Ba3 H1 N3 Si1 in Cmce, no. 64
functional: r²SCAN
electric field gradient Vzz at Si: -2.07 ×10²¹ V/m²
Si-site field-gradient asymmetry parameter: 0.63
electric field gradient Vzz at H: -0.062 ×10²¹ V/m²
H-site field-gradient asymmetry parameter: 0.87
modulus of the hydrogen nuclear quadrupole coupling e²Qq/h: 0.0043 MHz
highest zero-field quadrupole resonance frequency of the H nuclei: 0.0041 MHz

Ba1 Ni4 P2 in R-3m, no. 166
functional: r²SCAN
electric field gradient Vzz at Ba: -15.9 ×10²¹ V/m²
Ba-site field-gradient asymmetry parameter: 0.00
modulus of the barium nuclear quadrupole coupling e²Qq/h: 90.6 MHz
highest zero-field quadrupole resonance frequency of the Ba nuclei: 45.3 MHz
electric field gradient Vzz at P: -2.40 ×10²¹ V/m²
P-site field-gradient asymmetry parameter: 0.00

C11H9NO2 in P-1
functional: r²SCAN+rVV10
electric field gradient Vzz at N: -9.08 ×10²¹ V/m²
N-site field-gradient asymmetry parameter: 0.28
modulus of the nitrogen nuclear quadrupole coupling e²Qq/h: 4.49 MHz
highest zero-field quadrupole resonance frequency of the N nuclei: 3.68 MHz

Cu4 Dy3 Si4 in Immm, no. 71
functional: r²SCAN
electric field gradient Vzz at Cu: -2.05 ×10²¹ V/m²
Cu-site field-gradient asymmetry parameter: 0.64
modulus of the copper nuclear quadrupole coupling e²Qq/h: 10.9 MHz
highest zero-field quadrupole resonance frequency of the Cu nuclei: 5.80 MHz

Ba3 Bi1 O9 Sb2 in P-3m1, no. 164
functional: r²SCAN
electric field gradient Vzz at Bi: -7.30 ×10²¹ V/m²
Bi-site field-gradient asymmetry parameter: 0.00
modulus of the bismuth nuclear quadrupole coupling e²Qq/h: 74.5 MHz
highest zero-field quadrupole resonance frequency of the Bi nuclei: 12.4 MHz
electric field gradient Vzz at Sb: -3.96 ×10²¹ V/m²
Sb-site field-gradient asymmetry parameter: 0.00

In2 Rh2 Sn1 in P4/mbm, no. 127
functional: r²SCAN
electric field gradient Vzz at Rh: 5.02 ×10²¹ V/m²
Rh-site field-gradient asymmetry parameter: 0.59
electric field gradient Vzz at In: 11.4 ×10²¹ V/m²
In-site field-gradient asymmetry parameter: 0.16
modulus of the indium nuclear quadrupole coupling e²Qq/h: 214 MHz
highest zero-field quadrupole resonance frequency of the In nuclei: 35.5 MHz

Fe2 V3 W1 in P4/mmm, no. 123
functional: r²SCAN
electric field gradient Vzz at W: 16.0 ×10²¹ V/m²
W-site field-gradient asymmetry parameter: 0.00
electric field gradient Vzz at Fe: -1.69 ×10²¹ V/m²
Fe-site field-gradient asymmetry parameter: 0.00

Y3TiNi8 in R3m
functional: r²SCAN
electric field gradient Vzz at Ti: -0.90 ×10²¹ V/m²
Ti-site field-gradient asymmetry parameter: 0.00
modulus of the titanium nuclear quadrupole coupling e²Qq/h: 5.37 MHz
highest zero-field quadrupole resonance frequency of the Ti nuclei: 1.15 MHz